Computed values

trigonal Pt₃Pd₂Cu (101̄0) (P3̄m1, no. 164), slab thickness = 7.1 Å | DFT (r2SCAN) | E_surf: 1.9 J m⁻²
trigonal Y₃Sb₂S (101̄0) (P3̄m1, no. 164), slab thickness = 7.2 Å | HSE03 (remark: doubtful: it includes the strain energy of another functional's geometry) | E_surf: 1.3 J m⁻²
Au2Al (I41/amd), (001) surface, 17.1 Å film | DFT-PBEsol (remark: doubtful) | E_surf: 0.7 J m⁻²
monoclinic K₂NbCl₂Br₄ (001) (C2/m, no. 12), slab thickness = 11.8 Å | DFT (r2SCAN) | E_surf: 0.1 J m⁻²